aqueous cleavage of the Si-Si bond of Si(OH)-Si across the dimer of a nine-atom cage cut from Si(100) and capped with H (a cluster model of silicon) by F⁻, 3 further explicit waters, etchant at 1 mol/L, associative path by PBE0-D3(BJ)/SMD//B3LYP-D4 (remark: this method missed its lab check; the change with temperature is unreliable) -> log10(k_Eyring/s⁻¹) per bond at 80 °C with 1 mol/L etchant -0.1
aqueous cleavage of the Si-O bond of Si(C2H5)(OH)2-OSiH3 (a cluster model of a low-k film or a silane's monolayer) by H3PO4, 3 further explicit waters, etchant at 1 mol/L, associative path by LC-ωPBE-D3(BJ)/SMD//B3LYP-D4 (remark: this method missed its lab check; the change with temperature is unreliable) -> log10(k_Eyring/s⁻¹) per bond at 80 °C with 1 mol/L etchant -0.2, log10(k_Eyring/s⁻¹) per bond at 160 °C with 1 mol/L etchant 0.3
aqueous cleavage of the Si-N bond of Si(OH)3-NHSiH3 (a cluster model of silicon nitride) by H2O2 (keeping its O-O bond), 3 further explicit waters, etchant at 1 mol/L, associative path by PBE0-D3(BJ)/SMD//B3LYP-D4 (remark: this method missed its lab check; the change with temperature is unreliable; ωB97M-V's Si-N barriers are far below those from measured etch rates) -> log10(k_Eyring/s⁻¹) per bond at 80 °C with 1 mol/L etchant -1.4
cleavage of the Si–N bond of the silicon nitride cluster model Si(NH2)3-N(SiH3)2 by NH3 in aqueous solution, 3 further explicit waters, etchant at 1 mol/L, associative path by ωB97M-V/C-PCM//B3LYP-D4 (remark: this method missed its lab check; the change with temperature is unreliable; ωB97M-V's Si-N barriers are far below those from measured etch rates) -> log10(k_Eyring/s⁻¹) per bond at 80 °C with 1 mol/L etchant -8.4
Si–F bond-breaking reaction of SiF3-F with NH3 in water, 3 further explicit waters, etchant at 1 mol/L, associative path by r2SCAN-D4/SMD//B3LYP-D4 (remark: this method missed its lab check; the change with temperature is unreliable) -> log10(k_Eyring/s⁻¹) per bond at 80 °C with 1 mol/L etchant 1.8
H3PO4-assisted hydrolysis of the Si–N bond in the SiCN cluster model Si(CH3)3-NHSiH3 in aqueous solution, 3 further explicit waters, etchant at 1 mol/L, direct path with no adduct by LC-ωPBE-D3(BJ)/SMD//B3LYP-D4 (remark: this method missed its lab check; the change with temperature is unreliable; ωB97M-V's Si-N barriers are far below those from measured etch rates) -> log10(k_Eyring/s⁻¹) per bond at 80 °C with 1 mol/L etchant 4.2, log10(k_Eyring/s⁻¹) per bond at 160 °C with 1 mol/L etchant 4.0
acid hydrolysis of the Si–N bond in the silicon nitride cluster model Si(NH2)F2-NHSiH3 by H3O⁺ in aqueous solution, 3 further explicit waters, etchant at 1 mol/L, associative path by LC-ωPBE-D3(BJ)/SMD//B3LYP-D4 (remark: this method missed its lab check; the change with temperature is unreliable; probably overstates the barrier, as another protonated group would leave first; ωB97M-V's Si-N barriers are far below those from measured etch rates) -> log10(k_Eyring/s⁻¹) per bond at 80 °C with 1 mol/L etchant 5.5, log10(k_Eyring/s⁻¹) per bond at 160 °C with 1 mol/L etchant 5.3
the aqueous oxidation of the Si-H bond of SiH(SiH3)2-H (a cluster model of silicon) by Cl2, 3 further explicit waters, etchant at 1 mol/L, one-step oxidation by PBE0-D3(BJ)/SMD//B3LYP-D4 (remark: this method missed its lab check; the change with temperature is unreliable) -> log10(k_Eyring/s⁻¹) per bond at 80 °C with 1 mol/L etchant 5.0
Si-Si bond-breaking attack of OH⁻(aq) on the SiH2(OH)-SiH3 cluster model of silicon, 3 further explicit waters, etchant at 1 mol/L, associative path by DLPNO-CCSD(T)/CBS//B3LYP-D4 plus ωB97M-V/SMD solvation (remark: this method missed its lab check; the change with temperature is unreliable) -> log10(k_Eyring/s⁻¹) per bond at 80 °C with 1 mol/L etchant 4.0
the aqueous oxidation of the Si-Si bond of SiH(OSiH3)2-SiH3 (a cluster model of silicon's native oxide) by H2O2, 3 further explicit waters, etchant at 1 mol/L, multistep oxidation by ωB97M-V/C-PCM//B3LYP-D4 (remark: this method missed its lab check; the change with temperature is unreliable) -> log10(k_Eyring/s⁻¹) per bond at 80 °C with 1 mol/L etchant -5.2
breaking of the Si-O bond in a cluster model of SiO2, SiF3-OSi(OH)3, on reaction with HF in the aqueous phase, 3 further explicit waters, etchant at 1 mol/L, associative path by LC-ωPBE-D3(BJ)/SMD//B3LYP-D4 (remark: this method missed its lab check; the change with temperature is unreliable) -> log10(k_Eyring/s⁻¹) per bond at 80 °C with 1 mol/L etchant 7.3
aqueous-phase reaction of two molecules of HF with the Si model cluster SiH2(SiH3)-SiH3 that breaks the Si–Si bond, 3 further explicit waters, etchant at 1 mol/L, its parts already together, direct path with no adduct by PBE0-D3(BJ)/SMD//B3LYP-D4 (remark: this method missed its lab check; the change with temperature is unreliable) -> per-bond log10 TST rate (rate in s⁻¹) for 1 M preassociated etchant at T = 80 °C -7.2
the aqueous cleavage of the Si-O bond of SiF2-O in the ring SiF2O(SiH2O)2 (a cluster model of strained SiO2) by HF with H3O⁺, 3 further explicit waters, etchant at 1 mol/L, its parts already together, associative path by r2SCAN-D4/SMD//B3LYP-D4 (remark: this method missed its lab check; the change with temperature is unreliable) -> per-bond log10 TST rate (rate in s⁻¹) for 1 M preassociated etchant at T = 80 °C 2.3
reaction Si(SiH3)3-SiH3 + HF (Si-Si cleavage, aqueous, Si cluster model), 3 further explicit waters, etchant at 1 mol/L, associative path by PBE0-D3(BJ)/SMD//B3LYP-D4 (remark: this method missed its lab check; the change with temperature is unreliable) -> log10(k_Eyring/s⁻¹) per bond at 80 °C with 1 mol/L etchant -10.4
reaction of H2O2 with Si(OH)2F–OSi(OH)3 (model compound for SiO2) in water that cleaves the Si–O linkage but not the reagent's O–O bond, 3 further explicit waters, etchant at 1 mol/L, associative path by ωB97M-V/C-PCM//B3LYP-D4 (remark: this method missed its lab check; the change with temperature is unreliable) -> log10(k_Eyring/s⁻¹) per bond at 80 °C with 1 mol/L etchant 0.2
the aqueous cleavage of the Si-O bond of SiF-O at a corner of the cage Si4O6, whose other corners bear H (a cluster model of SiO2) by acid hydrolysis with H3O⁺, 3 further explicit waters, etchant at 1 mol/L, associative path by PBE0-D3(BJ)/SMD//B3LYP-D4 (remark: this method missed its lab check; the change with temperature is unreliable; probably too high, as the hydronium must stay beside the bond) -> log10(k_Eyring/s⁻¹) per bond at 80 °C with 1 mol/L etchant 1.4, log10(k_Eyring/s⁻¹) per bond at 160 °C with 1 mol/L etchant 1.6
the aqueous cleavage of the Si-Cl bond of Si(OSiH3)3-Cl (a cluster model of SiO2 with leftover Cl) by water, 3 further explicit waters, in pure water, direct path with no adduct by PBE0-D3(BJ)/SMD//B3LYP-D4 (remark: this method missed its lab check; the change with temperature is unreliable) -> log₁₀(k_TST/s⁻¹) per bond (pure H₂O, 80 °C) 3.5, log₁₀(k_TST/s⁻¹) per bond (pure H₂O, 160 °C) 3.7
aqueous cleavage of the Ti-N bond of Ti(OOH)(OH)2-NHTi(OH)3 (a cluster model of titanium nitride in peroxide) by water, 3 further explicit waters, in pure water, hydrolysis by LC-ωPBE-D3(BJ)/SMD//B3LYP-D4 (remark: this method missed its lab check; the change with temperature is unreliable; the metal has fewer neighbors than in many solids, so may react far more easily than its film; the metal may hold too few waters; ωB97M-V's barriers on metals are below measured ones; forms with a further bridge, which can be much lower, were left out) -> log₁₀(k_TST/s⁻¹) per bond (pure H₂O, 80 °C) 8.4, log₁₀(k_TST/s⁻¹) per bond (pure H₂O, 160 °C) 7.6
Ge–Si bond oxidation in GeH(SiH3)F-SiH3 (SiGe model cluster) by aqueous HO2⁻, 3 further explicit waters, etchant at 1 mol/L, multistep oxidation by PBE0-D3(BJ)/SMD//B3LYP-D4 (remark: this method missed its lab check; the change with temperature is unreliable; ωB97M-V's barriers for Ge and SiGe are far above those from measured etch rates) -> log10(k_Eyring/s⁻¹) per bond at 80 °C with 1 mol/L etchant 7.5
aqueous-phase hydrolysis of the Ti-O linkage by H3O⁺ in the Ti(OH)3-OTi(OH)3 cluster representing TiO2, 3 further explicit waters, etchant at 1 mol/L, hydrolysis by r2SCAN-D4/SMD//B3LYP-D4 (remark: this method missed its lab check; the change with temperature is unreliable; the metal has fewer neighbors than in many solids, so may react far more easily than its film; the metal may hold too few waters; ωB97M-V's barriers on metals are below measured ones; forms with a further bridge, which can be much lower, were left out) -> log10(k_Eyring/s⁻¹) per bond at 80 °C with 1 mol/L etchant 5.4, log10(k_Eyring/s⁻¹) per bond at 160 °C with 1 mol/L etchant 4.5
the aqueous cleavage of the Ge-Si bond of Ge(SiH3)(OH)2-SiH3 (a cluster model of SiGe) by HF with H3O⁺, 3 further explicit waters, etchant at 1 mol/L, its parts already together, associative path by PBE0-D3(BJ)/SMD//B3LYP-D4 (remark: this method missed its lab check; the change with temperature is unreliable; ωB97M-V's barriers for Ge and SiGe are far above those from measured etch rates) -> per-bond log10 TST rate (rate in s⁻¹) for 1 M preassociated etchant at T = 80 °C -12.1
aqueous cleavage of the Si-H bond of Si-H at a corner of a ten-atom cage cut from silicon and capped with H, as on a (111) face (a cluster model of silicon) by HF, 3 further explicit waters, etchant at 1 mol/L, direct path with no adduct by LC-ωPBE-D3(BJ)/SMD//B3LYP-D4 (remark: this method missed its lab check; the change with temperature is unreliable) -> log10(k_Eyring/s⁻¹) per bond at 80 °C with 1 mol/L etchant -8.6
reaction of H2O2 with GeF3–OGe(OH)3 (model compound for GeO2) in water that cleaves the Ge–O linkage but not the reagent's O–O bond, 3 further explicit waters, etchant at 1 mol/L, associative path by PBE0-D3(BJ)/SMD//B3LYP-D4 (remark: this method missed its lab check; the change with temperature is unreliable) -> log10(k_Eyring/s⁻¹) per bond at 80 °C with 1 mol/L etchant 7.2
the aqueous oxidation of the Ge-H bond of GeH(GeH3)(OH)-H (a cluster model of germanium) by peracetic acid, 3 further explicit waters, etchant at 1 mol/L, one-step oxidation by r2SCAN-D4/SMD//B3LYP-D4 (remark: this method missed its lab check; the change with temperature is unreliable; B3LYP-D4 and ωB97M-V disagree, so the saddle may be misplaced; ωB97M-V's barriers for Ge and SiGe are far above those from measured etch rates) -> log10(k_Eyring/s⁻¹) per bond at 80 °C with 1 mol/L etchant 2.7
the aqueous oxidation of the Si-Ge bond of SiH(GeH3)(SiH3)-GeH3 (a cluster model of SiGe) by H2O2, 3 further explicit waters, etchant at 1 mol/L, multistep oxidation by PBE0-D3(BJ)/SMD//B3LYP-D4 (remark: this method missed its lab check; the change with temperature is unreliable; ωB97M-V's barriers for Ge and SiGe are far above those from measured etch rates) -> log10(k_Eyring/s⁻¹) per bond at 80 °C with 1 mol/L etchant -7.1
the aqueous cleavage of the Si-Si bond of Si(SiH3)(OH)2-SiH3 (a cluster model of silicon) by NH2O⁻, 3 further explicit waters, etchant at 1 mol/L, associative path by LC-ωPBE-D3(BJ)/SMD//B3LYP-D4 (remark: this method missed its lab check; the change with temperature is unreliable) -> log10(k_Eyring/s⁻¹) per bond at 80 °C with 1 mol/L etchant 7.1
the aqueous cleavage of the Ge-O bond of Ge(OH)3-OGeH3 (a cluster model of GeO2) by OH⁻, 3 further explicit waters, etchant at 1 mol/L, associative path by LC-ωPBE-D3(BJ)/SMD//B3LYP-D4 (remark: this method missed its lab check; the change with temperature is unreliable) -> log10(k_Eyring/s⁻¹) per bond at 80 °C with 1 mol/L etchant 5.5
aqueous cleavage of the B-O bond of B(OH)2-OSi(OH)3 (a cluster model of borosilicate glass) by water (helped by ethylenediamine), 3 further explicit waters, etchant at 1 mol/L, associative path by PBE0-D3(BJ)/SMD//B3LYP-D4 (remark: this method missed its lab check; the change with temperature is unreliable) -> log10(k_Eyring/s⁻¹) per bond at 80 °C with 1 mol/L etchant 6.2
water-induced Ge–Si bond scission in aqueous GeH(SiH3)(OH)-SiH3 (a molecular model of SiGe), 3 further explicit waters, in pure water, direct path with no adduct by r2SCAN-D4/SMD//B3LYP-D4 (remark: this method missed its lab check; the change with temperature is unreliable; ωB97M-V's barriers for Ge and SiGe are far above those from measured etch rates) -> log₁₀(k_TST/s⁻¹) per bond (pure H₂O, 80 °C) -12.1, log₁₀(k_TST/s⁻¹) per bond (pure H₂O, 160 °C) -8.9
the aqueous cleavage of the Ge-H bond of GeH(GeH3)(OH)-H (a cluster model of germanium) by HF, 3 further explicit waters, etchant at 1 mol/L, direct path with no adduct by ωB97M-V/C-PCM//B3LYP-D4 (remark: this method missed its lab check; the change with temperature is unreliable; ωB97M-V's barriers for Ge and SiGe are far above those from measured etch rates) -> log10(k_Eyring/s⁻¹) per bond at 80 °C with 1 mol/L etchant -7.1
the aqueous cleavage of the Si-N bond of Si(OH)3-NHSiH3 (a cluster model of silicon nitride) by water (helped by ethylenediamine), 3 further explicit waters, etchant at 1 mol/L, associative path by ωB97M-V/C-PCM//B3LYP-D4 (remark: this method missed its lab check; the change with temperature is unreliable; ωB97M-V's Si-N barriers are far below those from measured etch rates) -> log10(k_Eyring/s⁻¹) per bond at 80 °C with 1 mol/L etchant 1.1
aqueous cleavage of the Ga-O bond of Ga(OH)2(H2O)-OZn(OH)(H2O)2 (a cluster model of an oxide of In, Ga, Zn or Sn, such as IGZO or ITO) by HF with H3O⁺, 3 further explicit waters, etchant at 1 mol/L, its parts already together, a path on which the metal first binds the new group by PBE0-D3(BJ)/SMD//B3LYP-D4 (remark: this method missed its lab check; the change with temperature is unreliable; the metal has fewer neighbors than in many solids, so may react far more easily than its film; the metal may hold too few waters; ωB97M-V's barriers on metals are below measured ones; forms with a further bridge, which can be much lower, were left out) -> per-bond log10 TST rate (rate in s⁻¹) for 1 M preassociated etchant at T = 80 °C 4.1